interstitial H near the interface of HfO2/SiO2 on Si(001) (model 2), 0.6 Å into the Si from interface 4, the lower (001) face of Si against SiO2, bonded to 1 O at charge +1, bonded to 1 Hf + 1 Si at charge -1 / DFT-r2SCAN (remark: one site in one model; its depth differs with its charge; the same calculation in HSE06 missed its lab check) / E(+1/-1) − E_V, with E_V of Si: 0.65 eV